Calculated properties

| Compound | Space group | System | Theory | Result |
|---|---|---|---|---|
| CCsLiN2 | P2/c, no. 13 | hole trapped by its own lattice distortion | DFT-r2SCAN | E_trap 0.39 eV; trap level above the valence band edge 1.11 eV; energy cost of the lattice distortion 0.72 eV |
| CH3NH3AsO2·H2O (101) surface | P21, no. 4 | terminated by 2 H, with O beneath, from the bulk band edges | r2SCAN+rVV10 | VBM depth below vacuum 4.91 eV |